## reaction AlH(Me-amd)* → Al(Me-amd)* + H* on Ru(0001), Me-amd: N,N'-dimethylacetamidinate
optB88-vdW//rev-vdW-DF2 results
remark: this method puts whole depositions too far uphill
reaction energy for separately adsorbed reactants and products: 0.00 eV

## the reaction Mo(CO)5* → Mo(CO)4* + CO* on Mo(110)
rev-vdW-DF2 results
remark: this method puts whole depositions too far uphill
reaction energy for separately adsorbed reactants and products: -0.51 eV